DFT (r2SCAN) gives an interstitial Mn atom in rhodium silicide (space group Pnma) a Bader charge of Mn of 0.35 e, a magnetic moment of Mn of 2.88 μB, a relaxation volume of 16.7 Å³, a shortest Mn-Si distance of 2.21 Å and a shortest Mn-Rh distance of 2.47 Å.
DFT (r2SCAN) predicts that an extra Mn atom in organosilicate glass (SiCOH) with one methyl group to each Si (charge +1, mean over cells) (remark: the glass is a bond-switching model) has a Bader charge of Mn (at the transition state of migration) of 0.93 e, a net spin moment (at the transition state of migration) of 6 μB, a distance from Mn to its nearest atom (at the transition state of migration) of 2.35 Å and a strain energy of the glass (at the transition state of migration) of 0.58 eV.
DFT (r2SCAN) gives an interstitial Mn atom in niobium nitride (space group P-6m2) a Bader charge of Mn of 0.02 e, a magnetic moment of Mn of 0 μB, a relaxation volume of 15.3 Å³ and a shortest Mn-N distance of 1.75 Å.
DFT (r2SCAN) gives Mn migration by the vacancy mechanism in Ni3Si (space group Pm-3m) (on Ni's site, paired with a vacancy of Ni) a Bader charge of Mn (in the lowest state) of 0.67 e, a magnetic moment of Mn (in the lowest state) of 3.36 μB, a relaxation volume (in the lowest state) of 0.4 Å³, a shortest Mn-Ni distance (in the lowest state) of 2.40 Å and a shortest Mn-Si distance (in the lowest state) of 2.51 Å.
DFT (r2SCAN) gives Mn interstitial migration in molybdenum disilicide (space group I4/mmm) a Bader charge of Mn (in the lowest state) of -1.17 e, a magnetic moment of Mn (in the lowest state) of 1.89 μB, a relaxation volume (in the lowest state) of 20.4 Å³, a shortest Mn-Si distance (in the lowest state) of 2.10 Å and a shortest Mn-Mo distance (in the lowest state) of 2.49 Å.
DFT (r2SCAN) gives an extra Mn atom in amorphous InGaZnO4 (charge +3, mean over cells) (remark: a learned potential made the glass) a Bader charge of Mn (at the start of migration) of 1.78 e, a net spin moment (at the start of migration) of 4 μB, a distance from Mn to its nearest atom (at the start of migration) of 1.87 Å and a strain energy of the glass (at the start of migration) of 5.19 eV.
DFT (r2SCAN) gives Mn migration by the interstitial mechanism in Ta5N6 (space group P63/mcm) a Bader charge of Mn (at the transition state) of 1.38 e, a magnetic moment of Mn (at the transition state) of 4.08 μB, a relaxation volume (at the transition state) of 12.3 Å³ and a shortest Mn-N distance (at the transition state) of 2.15 Å.
DFT (r2SCAN) predicts that an interstitial Mn atom in N3 Ta4 (space group I4/mmm) (rock-salt (B1) derivative with ordered vacancies) has a Bader charge of Mn of -1.14 e, a magnetic moment of Mn of 0 μB, a relaxation volume of 12.4 Å³ and a shortest Mn-Ta distance of 2.20 Å.
DFT (r2SCAN) predicts that a Mn substitutional on N in divanadium nitride (space group P-31m) (lowest-energy inequivalent site) has a Bader charge of Mn of -1.08 e, a magnetic moment of Mn of 0 μB, a relaxation volume of 9.1 Å³ and a shortest Mn-V distance of 2.05 Å.
DFT (r2SCAN) gives an extra Mn atom in porous OSG (SiCOH) with CH3:Si = 2:3 (q = +1, cell-to-cell mean) (remark: the glass is a bond-switching model) a Bader charge of Mn (at the start of migration) of 0.89 e, a net spin moment (at the start of migration) of 6 μB, a distance from Mn to its nearest atom (at the start of migration) of 2.26 Å and a strain energy of the glass (at the start of migration) of 0.71 eV.